Ni segregant at the Ti-terminated Ir(111)/TiN(111) coincidence interface, solute coverage 1 atom per 1.02 nm², 16:13 coincidence cell, 13.9° rotation, TiN strained 0.8% and 0.8% | RPBE (remark: the same calculation in r2SCAN missed its lab check; an idealized interface, with no sites tried inside the TiN; the conductor would break within itself first) | ΔW_sep per solute atom (Rice-Wang), solute on the Ir fracture surface, negative for embrittlement: 0.02 eV
Al-substituting Ti at the [001] symmetric tilt Σ5 (310) grain boundary in CsCl-type IrAl, A = 0.85 nm² per solute | PBEsol (remark: not checked against measurements) | change in ideal work of separation per segregant atom, Rice-Wang thermodynamic model, segregant remaining at its as-fractured site (negative if embrittling): 0.56 eV
H at the coincidence interface of Ir(111) with bcc Ta(110), one solute atom per 0.77 nm², matched at 6:5 surface cells, rotated by 19.5°, Ta strained by 0.8% and -1.3% | PBEsol (remark: the same calculation in r2SCAN missed its lab check; an idealized interface, with no sites tried inside the Ta; the conductor would break within itself first) | ΔW_sep per solute atom (Rice-Wang), solute on the Ir fracture surface, negative for embrittlement: -0.24 eV
Si-site B at the (101) twin boundary in the C54 phase of TiSi2, boundary solute density of one atom per 0.80 nm², a, b and c assigned from shortest to longest axis | RPBE (remark: not checked against measurements) | change in ideal work of separation per segregant atom, Rice-Wang thermodynamic model, segregant remaining at its as-fractured site (negative if embrittling): -0.32 eV
B at the coincidence boundary between W (001) and TiN (001), solute coverage 1 atom per 0.80 nm², 8:9 coincidence cell, 45° rotation, TiN strained -0.2% and -0.2% | RPBE (remark: the same calculation in r2SCAN missed its lab check; an idealized interface, with no sites tried inside the TiN) | Rice-Wang change in cleavage work per impurity atom (negative when embrittling), impurity left on the TiN side of the cleaved interface: 3.40 eV
aluminum solute at the Σ11[1-10](113) symmetrical tilt grain boundary in face-centered cubic rhodium, A = 0.84 nm² per solute | RPBE (remark: only its sign in r2SCAN was checked against measurements) | change in Griffith work of interfacial separation per solute atom (Rice-Wang, negative if embrittling), solute at the energetically preferred site on either fracture surface: -0.01 eV
F segregated to the coincidence interface between Rh(111) and TiN(001), solute coverage 1 atom per 1.00 nm², 16:11 coincidence cell, 4.3° rotation, TiN strained 2.4% and -0.8% | PBEsol (remark: the same calculation in r2SCAN missed its lab check; an idealized interface, with no sites tried inside the TiN) | Rice-Wang change in cleavage work per impurity atom (negative when embrittling), impurity left on the TiN side of the cleaved interface: -2.92 eV
interstitial B segregated to the tetragonal MoSi2(110)/TiN(111) interface with N termination of the TiN, solute coverage 1 atom per 0.71 nm², 4:9 coincidence cell, 0.1° rotation, TiN strained 0.9% and 0.6% | r2SCAN (remark: this method missed its lab check; an idealized interface, with no sites tried inside the TiN; the fracture surfaces are metastable) | Rice-Wang change in cleavage work per impurity atom (negative when embrittling), impurity left on the MoSi2 side of the cleaved interface: 0.66 eV | solute-induced change in the work of separation per unit area, with the solute left on the MoSi2 fracture surface: 0.15 J/m2
Cl substituting for Si at the coincidence interface of tetragonal MoSi2(110) with β-Si3N4(0001), solute coverage 1 atom per 0.53 nm², 3:1 coincidence cell, 29.9° rotation, Si3N4 strained 3.1% and 2.8% | PBEsol (remark: the same calculation in r2SCAN missed its lab check; an idealized interface, with no sites tried inside the Si3N4; the fracture surfaces are metastable) | Rice-Wang change in cleavage work per impurity atom (negative when embrittling), impurity left on the MoSi2 side of the cleaved interface: -1.21 eV
Si at the Σ13 symmetric tilt grain boundary of bcc Mo with boundary plane (431) and tilt axis [-111], A = 1.01 nm² per solute | RPBE (remark: only its sign in r2SCAN was checked against measurements) | change in Griffith work of interfacial separation per solute atom (Rice-Wang, negative if embrittling), solute at the energetically preferred site on either fracture surface: -0.71 eV
B substituting for Si at the coincidence interface of B20 CoSi(001) with Ti-terminated TiN(111), one solute atom per 1.15 nm², matched at 6:15 surface cells, rotated by 0°, TiN strained by 1.5% and -2.4% | r2SCAN (remark: this method missed its lab check; an idealized interface, with no sites tried inside the TiN; the host has moments that may be an artifact; the interface was relaxed in a higher electronic state; the conductor would break within itself first) | Rice-Wang change in cleavage work per impurity atom (negative when embrittling), impurity left on the TiN side of the cleaved interface: 2.55 eV | solute-induced change in the work of separation per unit area, with the solute left on the TiN fracture surface: 0.35 J/m2
Cl at the Cu(111)/TaN(0001) coincidence interface with Ta-terminated WC-type TaN, solute coverage 1 atom per 0.66 nm², 4:3 coincidence cell, 30° rotation, TaN strained -0.6% and -0.6% | PBEsol (remark: the same calculation in r2SCAN missed its lab check; an idealized interface, with no sites tried inside the TaN; the conductor would break within itself first) | ΔW_sep per solute atom (Rice-Wang), solute on the Cu fracture surface, negative for embrittlement: -3.08 eV
Cl at the Ir(111)/TaN(0001) coincidence interface with Ta-terminated WC-type TaN, solute coverage 1 atom per 1.02 nm², 16:13 coincidence cell, 13.9° rotation, TaN strained 2.7% and 2.7% | RPBE (remark: the same calculation in r2SCAN missed its lab check; an idealized interface, with no sites tried inside the TaN; the conductor would break within itself first) | ΔW_sep per solute atom (Rice-Wang), solute on the Ir fracture surface, negative for embrittlement: -4.76 eV
interstitial C at the Σ3 (111)[1-10] symmetric tilt grain boundary in CsCl-type RuAl, one solute atom per 0.62 nm² | PBEsol (remark: not checked against measurements; the fracture surfaces are metastable) | change in Griffith work of interfacial separation per solute atom (Rice-Wang, negative if embrittling), solute at the energetically preferred site on either fracture surface: -2.19 eV
Cl substituting for Al at the coincidence interface of NiAl(110) with bcc Ta(110), areal solute density 1/0.70 nm⁻², commensurate 2:3 surface cells, θ = 0°, ε(Ta) = 0.1%, 0.1% | PBEsol (remark: the same calculation in r2SCAN missed its lab check; an idealized interface, with no sites tried inside the Ta; the conductor would break within itself first) | ΔW_sep per solute atom (Rice-Wang), solute on the Ta fracture surface, negative for embrittlement: -2.82 eV
Zr on an Al site at the Σ9 (221)[1-10] symmetric tilt grain boundary of CsCl-structured NiAl, A = 0.74 nm² per solute | PBEsol (remark: not checked against measurements; the cut leaves faces that lie above the crystal's plain ones) | change in ideal work of separation per segregant atom, Rice-Wang thermodynamic model, segregant remaining at its as-fractured site (negative if embrittling): 0.07 eV